Calculated properties

- Nb substituted at the Ru position in non-crystalline Ru$_{46}$W$_{28}$N$_{26}$, avg. over sites: r²SCAN (remark: not checked against measurements; a learned potential made the glass; only 2 sites gave a value; sites were chosen for an easy hop of the host's atom) activation barrier for a jump into an adjacent vacant Ru site 0.60 eV